Computed values

Compound	Space group	Case	Theory	Remark	Result
zinc-blende HgSe	F-43m	(110) surface, 17.4 Å film	r²SCAN+rVV10	doubtful: it includes the strain energy of another functional's geometry	surface energy γ 0.28 J/m2
ordered Mo₀.₇₅W₀.₂₅S₃	P4	-	r²SCAN+D3(BJ)	doubtful: the cell and its end members may not have kept one structure	formation energy referenced to the P4/ncc phases of WS₃ and MoS₃ -0.112 meV atom⁻¹